Sc<sub>3</sub>AlIn<sub>2</sub>N<sub>6</sub> [C2/m] | DFT (LDA) | average distance d<sub>avg</sub> from In to the 6 nearest atoms 2.276 Å | average distance d<sub>avg</sub> from Al to the 6 nearest atoms 2.143 Å